First-principles data

Q: What does r2SCAN with half a core hole give for an O atom (neighbours Zn at 2.04 Å (which has 5 O), In at 2.07 Å (4 O), In at 2.12 Å (5 O), Zn at 2.14 Å (5 O); 2.73 Å from the defect) at an O vacancy (charge 0; the missing O was bonded to 2 In and 1 Zn; nearest metals In at 1.7 Å, In at 2.2 Å, Zn at 2.4 Å, In at 3.0 Å and In at 3.1 Å) in amorphous oxide with a metal composition of In:Ga:Zn = 2:1:3 (1 eV broadening, energy scale calibrated to ZnO's measured peak) (remark: not checked against measurements; a learned potential made the glass)?
A: The cross section at the 1st of 3 maxima in the O K-edge NEXAFS spectrum is 0.93 Mb, the oxygen K-edge photoabsorption cross section at peak 2 of 3 is 0.74 Mb and the O K-edge XANES intensity at the top of peak 3 of 3 (as a cross section) is 0.86 Mb.

Task: estimate the r2SCAN with a full core hole result for an O atom (of a hydroxyl; neighbours Zn at 1.99 Å (which has 4 O), Zn at 2.00 Å (5 O), Zn at 2.07 Å (5 O); H at 1.008 Å; 1.01 Å from the defect) at interstitial H (charge +1; as a hydroxyl; nearest metals Zn at 2.4 Å, Zn at 2.5 Å, Zn at 2.5 Å, Zn at 2.6 Å and Zn at 2.8 Å) in amorphous Ga-Zn mixed oxide with a molar Ga-to-Zn ratio of 1:5 (1 eV broadening, energy scale calibrated to ZnO's measured peak) (remark: not checked against measurements; a learned potential made the glass; includes a lasting rearrangement of the glass).
Answer: cross section at the 1st of 2 maxima in the O K-edge NEXAFS spectrum 0.93 Mb and oxygen K-edge photoabsorption cross section at peak 2 of 2 1.35 Mb

Q: What does LAK with a full core hole on r2SCAN geometries give for an O atom (neighbours Ga at 1.85 Å (which has 4 O), Ga at 1.88 Å (5 O), In at 2.21 Å (5 O); 3.9 Å from the defect) at an O vacancy (charge +2; the missing O was bonded to 2 In and 1 Ga; nearest metals In at 2.1 Å, In at 2.7 Å, Ga at 3.0 Å, Ga at 3.0 Å and Ga at 3.2 Å) in amorphous In-Ga mixed oxide with a molar In-to-Ga ratio of 1:1 (1 eV broadening, energy scale calibrated to ZnO's measured peak) (remark: not checked against measurements; a learned potential made the glass; includes a lasting rearrangement of the glass)?
A: The cross section at the 1st of 2 maxima in the O K-edge NEXAFS spectrum is 1.04 Mb and the oxygen K-edge photoabsorption cross section at peak 2 of 2 is 0.88 Mb.

Q: What does r2SCAN with a full core hole give for an O atom (neighbours Ga at 1.90 Å (which has 4 O), Ga at 1.93 Å (4 O), Ga at 2.21 Å (5 O), In at 2.22 Å (6 O)) in amorphous In-Ga-Zn oxide (In:Ga:Zn = 3:2:1) (defect-free, quenched sample 4, 1 eV broadening, energy scale calibrated to ZnO's measured peak) (remark: not checked against measurements; a learned potential made the glass)?
A: The cross section at the 1st of 2 maxima in the O K-edge NEXAFS spectrum is 1.27 Mb and the oxygen K-edge photoabsorption cross section at peak 2 of 2 is 0.65 Mb.